When Sr2Zn4AlGe3 in P-4m2 is calculated with DFT (r2SCAN), the electrons per atom (filled shells, Zn 3d) is 10, the band centre from the Fermi level (filled shells, Zn 3d) is -7.78 eV, the electrons per atom (filled shells, Al 3p) is 2.7, the band centre from the Fermi level (filled shells, Al 3p) is -3.07 eV, the electrons per atom (filled shells, Ge 4s) is 1.7 and the band centre from the Fermi level (filled shells, Ge 4s) is -8.76 eV.
We ran r²SCAN+rVV10 on UH2I2Cl2 in C2/m and found that its sizes of spin moments (with spin-orbit coupling, U) is 1.74 μB and its net spin moment (with spin-orbit coupling) is 1.89 μB per formula unit.
We ran DFT (r2SCAN) on VFeAs2 in Pmn2_1 and found that its site moments (V) is 1.04 μB and its site moments (Fe) is 2.17 μB.
When CrRu6Ga5 in Cmmm is calculated with DFT (r2SCAN), the site moments (Cr) is 2.51 μB.
When CoZn8 in I4/mmm is calculated with DFT (r2SCAN), the mean Bader charge (Co) is -0.15 e and the mean Bader charge (Zn) is 0.02 e.
We ran DFT (r2SCAN) on Pt2AlSn4 in R-3m and found that its mean Bader charge (Pt) is -1.64 e, its mean Bader charge (Al) is 1.53 e and its mean Bader charge (Sn) is 0.44 e.
We ran DFT (r2SCAN) on Rb2Cu4Cm4S9 in C2/m and found that its energy of formation is -1.6 eV/atom.
When Y3ZnIn2 in P4/mmm is calculated with DFT (r2SCAN), the field gradient Vzz (Zn) is 2.93 ×10²¹ V/m², the field gradient's asymmetry (Zn) is 0.00, the quadrupole coupling size (Zn) is 8.64 MHz, the highest NQR line (Zn) is 2.59 MHz, the field gradient Vzz (In) is -5.86 ×10²¹ V/m² and the field gradient's asymmetry (In) is 0.00.
We ran DFT (r2SCAN) on Y2TiNbGe2 in P-4m2 and found that its states at the Fermi level per eV per atom of its element (Y 4d) is 0.49, its states at the Fermi level per eV per atom of its element (Ti 3d) is 0.83, its states at the Fermi level per eV per atom of its element (Nb 4d) is 0.77, its states at the Fermi level per eV per atom of its element (Ge 4s) is 0.004 and its states at the Fermi level per eV per atom of its element (Ge 4p) is 0.10.
We ran r²SCAN+rVV10 on AuInS2 in Pnma and found that its field gradient Vzz (In) is 14.4 ×10²¹ V/m², its field gradient's asymmetry (In) is 0.11, its quadrupole coupling size (In) is 269 MHz and its highest NQR line (In) is 44.8 MHz.
We ran r²SCAN+rVV10 on C15H8N2OS in P2_1 and found that its mean Bader basin volume (C) is 10.1 Å³, its mean Bader basin volume (H) is 6.4 Å³, its mean Bader basin volume (O) is 19.7 Å³, its mean Bader basin volume (N) is 19.0 Å³ and its mean Bader basin volume (S) is 22.8 Å³.
When Ti13Si3 in Pmm2 is calculated with DFT (r2SCAN), the nearest neighbours (Ti–Ti) is 2.66 Å and the nearest neighbours (Ti–Si) is 2.70 Å.
When Y4NiSb in P2_1/m is calculated with DFT (r2SCAN), the states at the Fermi level is 0.60 per eV per atom.
When NbFe4Ga in F-43m is calculated with DFT (r2SCAN), the interband ε2 (0.5 eV) is 72, the interband ε2 (0.75 eV) is 60, the interband ε2 (1 eV) is 39, the interband ε2 (1.25 eV) is 38, the interband ε2 (1.5 eV) is 36 and the interband ε2 (2 eV) is 22.
We ran r²SCAN+U on K4U3Si4O17 in C2/m and found that its electrons per atom (filled shells, Si 3p) is 0.9, its band centre from the valence band top (filled shells, Si 3p) is -6.23 eV, its electrons per atom (filled shells, O 2p) is 4.9 and its band centre from the valence band top (filled shells, O 2p) is -4.55 eV.
We ran DFT (r2SCAN) on SrGaSnH in P3m1 and found that its energy above hull is 0.0 meV/atom, its cohesive energy is 3.11 eV/atom, its density is 5.20 g/cm³ and its formation energy with spin-orbit coupling is -0.558 eV/atom.
When Y3SnC in Pm-3m is calculated with DFT (r2SCAN), the interband ε2 (3 eV) is 9.7 and the interband ε2 (5 eV) is 8.2.
We ran r²SCAN+rVV10 on SrHgBr4 in I4_1/a and found that its mean Bader charge (Sr) is 1.61 e, its mean Bader charge (Hg) is 0.77 e and its mean Bader charge (Br) is -0.59 e.
We ran DFT (r2SCAN) on Sc6AuZn5 in Cmmm and found that its permittivity at 633 nm (ε1) is 0.59 and its permittivity at 633 nm (ε2) is 15.
We ran r²SCAN+rVV10 on Rb3Ho2BiS6 in C2/m and found that its field gradient Vzz (Bi) is -5.30 ×10²¹ V/m², its field gradient's asymmetry (Bi) is 0.04, its quadrupole coupling size (Bi) is 54.1 MHz and its highest NQR line (Bi) is 9.01 MHz.
When ZnV3O7 in Pnma is calculated with r²SCAN+U shifted to the HSE06 gap, the onset of direct absorption at 1 per μm is 3.41 eV, the calculated onset above band gap is 0.05 eV, the onset of direct absorption at 10 per μm is 3.98 eV, the direct absorption at 589 nm is 0.00 per μm and the efficiency of an ideal solar cell 0.5 μm thick by direct absorption is 1.7 %.
We ran DFT (r2SCAN) on Sc8CP3Te4 in R-3m and found that its colour CIELAB (L*) is 65, its colour CIELAB (a*) is 1, its colour CIELAB (b*) is -3 and its colour CIELAB (C*) is 3.
We ran DFT (r2SCAN) on Cu2Au5Ga in I4/mmm and found that its colour CIELAB (L*) is 84, its colour CIELAB (a*) is 3, its colour CIELAB (b*) is 5 and its colour CIELAB (C*) is 6.
When Mn2Pd3In in Cmmm is calculated with DFT (r2SCAN), the log moment slope with log volume is 0.36 and the hydrostatic bulk modulus is 136 GPa.